formula; case; functional; remark; result
gas-phase dissociative electron attachment e⁻ + InMe2F → InMeF + CH3⁻; -; ωB97M-V//ωB97X-D3(BJ); not checked against measurements; thermodynamic threshold (T = 0 K) 2.65 eV
second transition state in the aqueous cleavage of the Si-Si bond of Si(OH)3-SiH2CH3 (a cluster model of carbon-doped silicon) by OH⁻; "3 further explicit waters, etchant at 1 mol/L, associative path; at this point: Si-Si breaks and H transfer"; B3LYP-D4/C-PCM; -; "length of the Si–Si bond to the leaving group 3.007 angstrom; abs(ν_imag) 158 1/cm"